{"formula": "CH2CH* → C2H2* + H* on Ru(0001)", "xc": "harmonic transition-state theory on RPBE//rev-vdW-DF2", "log10 kf(200 °C) in s⁻¹": 9.3, "log10 kf(300 °C) in s⁻¹": 10.0, "log10 kf(400 °C) in s⁻¹": 10.5, "log₁₀(k_−1/s⁻¹), reverse step, per site with θ = 1 for each reacting adsorbate, T = 300 °C": 5.2}
{"formula": "SiF2* → SiF* + F* on Mo(110)", "xc": "harmonic transition-state theory on rev-vdW-DF2", "remark": "this method missed its lab check on barriers", "log10 kf(200 °C) in s⁻¹": 9.3, "log10 kf(300 °C) in s⁻¹": 9.9, "log10 kf(400 °C) in s⁻¹": 10.3, "log₁₀(k_−1/s⁻¹), reverse step, per site with θ = 1 for each reacting adsorbate, T = 300 °C": 6.1, "log10 of the reactive sticking coefficient at 300 °C": 0.0}